According to HSE06, the point defect Pb_Si (site 3 of 3) in orthorhombic Sr2Pd3ZnSi4 (space group C222) (1/12 substitution) has an average DOS within approximately ±0.4 eV of the Fermi level of 0.320 states/eV per atom.

At the PBEsol level, the neutral point defect Mn_In in hexagonal MnCu4In (space group P63mc) (36-atom supercell) shows an average DOS within approximately ±0.4 eV of the Fermi level of 0.468 states/eV per atom, a spin polarization ratio near the Fermi energy of -21.65 %, a total spin magnetic moment of the cell of 28.41 μ_B and a largest on-site spin moment of 3.933 μ_B.

At the HSE06 level, the point defect Sb_Sn in orthorhombic Ba2Ga3Sn (space group Pmm2) (1/4 substitution) shows an average DOS within approximately ±0.4 eV of the Fermi level of 0.371 states/eV per atom.

At the r2SCAN+SOC level, the point defect Ti_Ta in tetragonal TaW2Mo3 (space group P4/mmm) (1/4 substitution) shows an average DOS within approximately ±0.4 eV of the Fermi level of 0.462 states/eV per atom.

According to BEEF-vdW, the point defect Li_Al in Nb4AlC3 MAX phase (25% Li-doped) has an average DOS within approximately ±0.4 eV of the Fermi level of 0.341 states/eV per atom.

According to PBEsol, the point defect Zr_La (next to 3 Rh) in rhombohedral La8Rh3Co (space group R-3m) (1/16 substitution) has an average DOS within approximately ±0.4 eV of the Fermi level of 1.005 states/eV per atom.

At the r2SCAN level, tetragonal MnGa4Al (space group I4/mcm) shows an average DOS within approximately ±0.4 eV of the Fermi level of 0.473 states/eV per atom, a spin polarization ratio near the Fermi energy of -31.17 % and a largest on-site spin moment of 2.515 μ_B.

At the LDA level, tetragonal Co2AlGe (space group P4/mmm) shows an average DOS within approximately ±0.4 eV of the Fermi level of 0.540 states/eV per atom.

At the PBEsol level, hexagonal ZrWN2 (space group P-6) shows an average DOS within approximately ±0.4 eV of the Fermi level of 0.166 states/eV per atom.

At the OFR2 level, Re substituting for Mo (site 2 of 3) in NbVMo6 (space group P4/mmm) (1 in 24) shows an average DOS within approximately ±0.4 eV of the Fermi level of 0.533 states/eV per atom.

According to r2SCAN+rVV10, the point defect Pt_Pd (12-fold site) in tetragonal Pd5AgSe (space group P4/mmm) (1/20 substitution) has an average DOS within approximately ±0.4 eV of the Fermi level of 0.512 states/eV per atom.

At the PBEsol level, the point defect Cd_Al in hexagonal LaYPd4Al2 (space group P-6m2) (1/8 substitution) shows an average DOS within approximately ±0.4 eV of the Fermi level of 0.536 states/eV per atom.

At the HSE06 level, L12-ordered Fe3Pt (remark: doubtful: the cells may be in different spin or electronic states, so their differences needn't come from the stated change) shows an average DOS within approximately ±0.4 eV of the Fermi level of 0.632 states/eV per atom, a spin polarization ratio near the Fermi energy of -72.72 % and a largest on-site spin moment of 3.314 μ_B. As measured, it has an ordered moment of 2.7 μB (ordered fcc, for Fe).

According to r2SCAN, Ti substituting for Ta (site 3 of 3) in Ta5Mo3 (space group C2/m) (1 in 15) has an average DOS within approximately ±0.4 eV of the Fermi level of 0.816 states/eV per atom.

At the r2SCAN level, vanadium substituting for Ti (14-fold site) in triclinic HfTi4N (space group P-1) (1/24 substitution) shows an average DOS within approximately ±0.4 eV of the Fermi level of 0.841 states/eV per atom.

According to HISS, hexagonal Ti2NiAl3 (space group P63/mmc) has an average DOS within approximately ±0.4 eV of the Fermi level of 0.248 states/eV per atom, a spin polarization ratio near the Fermi energy of 1.98 % and a largest on-site spin moment of 1.255 μ_B.

At the optB86b-vdW level, tetragonal LaNiGe3 (space group I4mm) shows an average DOS within approximately ±0.4 eV of the Fermi level of 0.286 states/eV per atom.

According to r2SCAN, Hf8C3N4 (space group C2/m) has an average DOS within approximately ±0.4 eV of the Fermi level of 0.232 states/eV per atom.

According to r2SCAN, Sc4C2SbAs (space group Amm2) has an average DOS within approximately ±0.4 eV of the Fermi level of 0.256 states/eV per atom.

According to WC, Zr3Pt2PdZn3 (space group P31m) has an average DOS within approximately ±0.4 eV of the Fermi level of 0.643 states/eV per atom.

According to N12, the neutral point defect Va_Ta (site 2 of 2) in trigonal Ta2WVS8 (space group P3m1) (36-atom supercell) has an average DOS within approximately ±0.4 eV of the Fermi level of 0.463 states/eV per atom, a spin polarization ratio near the Fermi energy of -9.76 % and a largest on-site spin moment of 0.795 μ_B.

At the HSE06 level, the point defect Sc_Zr in tetragonal CaZrMn4Si4 (space group P4/mmm) (1/4 substitution) shows an average DOS within approximately ±0.4 eV of the Fermi level of 0.382 states/eV per atom, a spin polarization ratio near the Fermi energy of -9.39 %, a total spin magnetic moment of the cell of 54.26 μ_B and a largest on-site spin moment of 3.545 μ_B.

According to LDA, the neutral point defect Vac_In (next to 10 In and 2 Mg) in cubic MgIn7 (space group Fm-3m) (32-atom supercell) (remark: doubtful) has an average DOS within approximately ±0.4 eV of the Fermi level of 0.501 states/eV per atom.

At the HISS level, the point defect Sb_Ge (4-fold site) in monoclinic Ca2PtGe2 (space group C2/m) (1/12 substitution) shows an average DOS within approximately ±0.4 eV of the Fermi level of 0.286 states/eV per atom.